Calculated properties

DFT (PBEsol) run on CdGeBrCl5, sheet (remark: doubtful) finished: electron affinity = 5.0 eV